Simulation summary

According to r2SCAN meta-GGA, a Ga atom (bonded to 5 O; 3.26 Å from the defect) at interstitial H (charge +1; as a hydroxyl; nearest metals Ga at 2.5 Å, Ga at 2.6 Å, Ga at 2.6 Å, Ga at 2.7 Å and Ga at 3.3 Å) in amorphous Ga-Zn oxide (Ga:Zn = 5:1) (remark: not checked against measurements; a learned potential made the glass; includes a lasting rearrangement of the glass; without the cell's charged background, about 0.2 eV higher per unit of positive charge; with the core hole its sign may differ) has an initial-state Ga 1s binding-energy shift (relative to its element's mean in the defect-free film) of -0.49 eV and an initial-state Ga 1s binding-energy shift (relative to the same atom without the defect) of 0.35 eV.
According to r2SCAN meta-GGA, a Ga atom (bonded to 5 O; 3.84 Å from the defect) at interstitial H (charge -1; as H on metal; nearest metals Ga at 1.6 Å, Ga at 2.5 Å, Ga at 3.0 Å, Ga at 3.2 Å and Ga at 3.3 Å) in Ga2O3 in the amorphous phase (remark: not checked against measurements; a learned potential made the glass; usually not the lowest form at this charge; includes a lasting rearrangement of the glass; without the cell's charged background, about 0.2 eV higher per unit of positive charge; with the core hole its sign may differ) has an initial-state Ga 1s binding-energy shift (relative to its element's mean in the defect-free film) of -0.29 eV and an initial-state Ga 1s binding-energy shift (relative to the same atom without the defect) of -0.09 eV.